Computed values

When the band of the O-H stretch of weakly hydrogen-bonded OH bonded to Si (the higher in wavenumber of 2 such; 2 modes per cell) at the reacting site before the step O-SiMe3* + Si2Cl6 → O-Si(SiCl3)Cl2* + SiMe3Cl (earlier: SiMe3(NMe2) binds at O-H and loses NMe2 as HNMe2; SiCl3 = trichlorosilyl) on α-cristobalite SiO2(101) with 4.9 single silanols per nm² (1.6 nm² cell) is calculated with r²SCAN+rVV10, the mean bond length ⟨r⟩ of the stretching bonds is 0.965 angstrom, the k$_∥$ (Cartesian, interatomic, along the bond) is 48.6 eV/Å² and the H-bond contact distance between H and O is 2.42 angstrom.